First-principles data

Task: estimate the r2SCAN meta-GGA result for Na2Li3CuO4 in C2/m.
Answer: E_f -1.54 eV atom⁻¹

Q: What does r2SCAN meta-GGA give for LaMgPdAg in R3m?
A: The lanthanum 5d density of states at the Fermi energy per eV per lanthanum atom is 1.04, the lanthanum 4f density of states at the Fermi energy per eV per lanthanum atom is 0.10, the palladium 4d density of states at the Fermi energy per eV per palladium atom is 0.12 and the silver 4d density of states at the Fermi energy per eV per silver atom is 0.034.

Task: estimate the HSE06 hybrid DFT result for Ag3NiF6 in P21/c.
Answer: computed Eg (direct) 1.69 eV

Task: estimate the r2SCAN+rVV10 result for InSiS3 in C2/m.
Answer: energy above the convex hull 61 meV per atom, cohesive energy per atom 4.01 eV atom⁻¹ and theoretical density 3.63 g/cm3

Task: estimate the HSE06 hybrid DFT result for AgSeO3 in P-1.
Answer: magnitude of the largest Ag magnetic moment within atomic spheres 0.46 μ_B and magnitude of the largest O magnetic moment within atomic spheres 0.13 μ_B

Task: estimate the r2SCAN meta-GGA result for K2Dy4Cu4Se9 in C2/m.
Answer: effective mass of electrons 0.63 m0

Q: What does r2SCAN meta-GGA give for NbRu3 in I4/mmm?
A: The number of electrons in occupied 4d states per Nb atom is 4.1, the occupied Nb 4d band center relative to the Fermi level is -2.76 eV, the number of electrons in occupied 4d states per Ru atom is 7.2 and the occupied Ru 4d band center relative to the Fermi level is -2.67 eV.

Q: What does HSE06 hybrid DFT give for ScRuSbO6 in P42nm?
A: The computed Eg (direct) is 2.47 eV.

Q: What does r2SCAN meta-GGA give for LaCoCuGa2 in P4/nmm?
A: The number of electrons in occupied 5d states per La atom is 2.3, the occupied La 5d band center relative to the Fermi level is -2.46 eV, the number of electrons in occupied 4f states per La atom is 0.2, the occupied La 4f band center relative to the Fermi level is -1.71 eV, the number of electrons in occupied 3d states per Co atom is 7.9 and the occupied Co 3d band center relative to the Fermi level is -1.84 eV.

Task: estimate the r2SCAN+rVV10 result for RbTlAu2Se2 in Amm2.
Answer: E_f -0.53 eV atom⁻¹

Task: estimate the r2SCAN meta-GGA result for Pd5PbP in P4/mmm.
Answer: free-carrier plasma frequency 4.43 eV, √⟨v_F²⟩ 5.86 ×10⁵ m/s, ρλ 16.1 ×10⁻¹⁶ Ω m², plasma frequency along the direction where it is lowest 4.35 eV, largest principal plasma frequency 4.61 eV and ρ × λ (best axis) 16.1 ×10⁻¹⁶ Ω m²

Task: estimate the r2SCAN with spin–orbit coupling result for Tl2CdInCl5 in Immm.
Answer: valence-band spin splitting 0.00 meV, k-linear spin-splitting coefficient of the valence band 0.00 eV Å, SOC-induced conduction-band spin splitting 0.00 meV and spin-splitting parameter α of the conduction band 0.00 eV Å